HSE06 run on substitutional Se on the As site at the Pt(001)/GaAs(001) interface, 1.56×10¹⁴ per cm² (remark: a coarse k-mesh; a lone dopant may differ; an idealized interface; the same calculation in r2SCAN failed its lab check on Si and Ge) finished: n-SBH shift relative to the undoped interface = 0.03 eV
HSE06 run on Si→N substitution at the CoSi2(110)/Si(110) junction interface, 1.59×10¹⁴ per cm² (remark: another sort of site lies lower; a coarse k-mesh; a lone dopant may differ; an idealized interface; the same calculation in r2SCAN failed its lab check) finished: n-SBH shift relative to the undoped interface = 0.09 eV
r²SCAN run on substitutional Ge on the Si site at the WSi2(110)/Si(111) interface, 0.49×10¹⁴ per cm² (remark: an idealized interface; this method failed its lab check) finished: n-SBH shift relative to the undoped interface = 0.00 eV
HSE06 run on Cl as an interstitial at the interface of C54-TiSi2(010) on Si(001), 1.35×10¹⁴ per cm² (remark: another sort of site lies lower; this method puts another site lower; a lone dopant may differ; an idealized interface; the same calculation in r2SCAN failed its lab check) finished: n-SBH shift relative to the undoped interface = -0.07 eV
HSE06 run on substitutional Sn on the Si site at the NiSi(212)/Si(001) interface, 1.69×10¹⁴ per cm² (remark: an idealized interface; the same calculation in r2SCAN failed its lab check) finished: n-SBH shift relative to the undoped interface = -0.06 eV
r²SCAN run on TiN(111)/4H-SiC(0001) contact with interfacial As_Si substitution, 3.05×10¹⁴ per cm² (remark: carriers limit the shift; a lone dopant may differ; an idealized interface; this method failed its lab check on Si and Ge) finished: n-SBH shift relative to the undoped interface = -1.34 eV
r²SCAN run on TiC(111)/4H-SiC(000-1) contact with interfacial B_Si substitution, 3.05×10¹⁴ per cm² (remark: a lone dopant may differ; an idealized interface; this method failed its lab check on Si and Ge) finished: n-SBH shift relative to the undoped interface = 0.65 eV
r²SCAN run on interstitial H at the NiSi0.5Ge0.5(10-1)/Si0.5Ge0.5(111) interface, 0.94×10¹⁴ per cm² (remark: the Fermi level reaches a band edge; an idealized interface; this method failed its lab check) finished: n-SBH shift relative to the undoped interface = 0.10 eV
r²SCAN run on Si→N substitution at the PtSi(001)/Si(001) junction interface, 0.84×10¹⁴ per cm² (remark: another sort of site lies lower; the Fermi level reaches a band edge; an idealized interface; this method failed its lab check) finished: n-SBH shift relative to the undoped interface = 0.04 eV
HSE06 run on Ge→C substitution at the NiGe(001)/Ge(001) junction interface, 1.03×10¹⁴ per cm² (remark: another sort of site lies lower; the Fermi level reaches a band edge; a coarse k-mesh; an idealized interface; the same calculation in r2SCAN failed its lab check) finished: n-SBH shift relative to the undoped interface = -0.11 eV
r²SCAN run on Ga substituting for Si at the type-B CoSi2(111)/Si(111) interface, 1.95×10¹⁴ per cm² (remark: an idealized interface; this method failed its lab check) finished: n-SBH shift relative to the undoped interface = 0.05 eV
r²SCAN run on Mo_Co at the CoSi2(001)/Si(001) interface with 0.5 ML Co, 0.84×10¹⁴ per cm² (remark: another sort of site lies lower; an idealized interface; this method failed its lab check) finished: n-SBH shift relative to the undoped interface = -0.08 eV
HSE06 run on substitutional P on the Ge site at the TiGe2(010)/Ge(001) interface, 1.24×10¹⁴ per cm² (remark: an idealized interface; the same calculation in r2SCAN failed its lab check) finished: n-SBH shift relative to the undoped interface = -0.02 eV
r²SCAN run on palladium contact on GaN, Pd(001)/GaN(0001), with tellurium on the nitrogen site at the interface, 0.71×10¹⁴ per cm² (remark: an idealized interface; this method failed its lab check on Si and Ge) finished: n-SBH shift relative to the undoped interface = -0.11 eV
r²SCAN run on H interstitial at the B-type CoSi2(111)/Si(111) interface, 0.65×10¹⁴ per cm² (remark: an idealized interface; this method failed its lab check) finished: n-SBH shift relative to the undoped interface = 0.06 eV
HSE06 run on Sn in place of In at the interface of TiN(001) on InP(001), 1.43×10¹⁴ per cm² (remark: the Fermi level reaches a band edge; a coarse k-mesh; an idealized interface; the same calculation in r2SCAN failed its lab check on Si and Ge) finished: n-SBH shift relative to the undoped interface = 0.10 eV
HSE06 run on NiSi(001)/Si(001) interface with La substituted for Ni, 1.12×10¹⁴ per cm² (remark: another sort of site lies lower; an idealized interface; the same calculation in r2SCAN failed its lab check) finished: n-SBH shift relative to the undoped interface = -0.27 eV
r²SCAN run on chlorine interstitial at the NiSi(212)/Si(001) interface, 1.69×10¹⁴ per cm² (remark: another sort of site lies lower; an idealized interface; this method failed its lab check) finished: n-SBH shift relative to the undoped interface = -0.20 eV
r²SCAN run on magnesium impurity on the gallium site at the Al(001)/GaAs(001) interface, arsenic-terminated, 1.56×10¹⁴ per cm² (remark: the Fermi level reaches a band edge; an idealized interface; this method failed its lab check on Si and Ge) finished: n-SBH shift relative to the undoped interface = 0.47 eV
HSE06 run on palladium contact on GaN, Pd(001)/GaN(0001), with oxygen on the nitrogen site at the interface, 1.42×10¹⁴ per cm² (remark: a coarse k-mesh; a lone dopant may differ; an idealized interface; the same calculation in r2SCAN failed its lab check on Si and Ge) finished: n-SBH shift relative to the undoped interface = -0.16 eV
r²SCAN run on Hf in place of Ni at the interface of NiSi(100) on Si(111), 1.3×10¹⁴ per cm² (remark: another sort of site lies lower; an idealized interface; this method failed its lab check) finished: n-SBH shift relative to the undoped interface = 0.08 eV
r²SCAN run on hydrogen interstitial at the NiGe(010)/Ge(001) interface, 0.78×10¹⁴ per cm² (remark: another sort of site lies lower; the Fermi level reaches a band edge; an idealized interface; this method failed its lab check) finished: n-SBH shift relative to the undoped interface = -0.02 eV
r²SCAN run on S in place of Ge at the interface of NiGe(212) on Ge(001), 0.78×10¹⁴ per cm² (remark: a nearly equal site gives another shift; the Fermi level reaches a band edge; an idealized interface; this method failed its lab check) finished: n-SBH shift relative to the undoped interface = -0.10 eV
r²SCAN run on B in place of Si at the interface of TiSi(111) on Si(001), 0.56×10¹⁴ per cm² (remark: an idealized interface; this method failed its lab check) finished: n-SBH shift relative to the undoped interface = 0.02 eV